First-principles data

[r²SCAN + Landauer transport] fcc Ir Σ5(001) twist GB with N solute, interstitial, 2.71 solute atoms/nm² (remark: this method missed its lab check on pure metals' clean boundaries; may not be converged): added area-specific resistance vs. the undoped boundary = -0.034 fΩ m², specific resistance = 0.570 fΩ m², mean electron reflection probability = 53.6 %, Landauer G/A = 0.9400 ×10¹⁵ S/m²